First-principles data

We ran r2SCAN on Ca₈C in Fm3̄m, No. 225 and found that its volume is 37.0 Å³ per atom.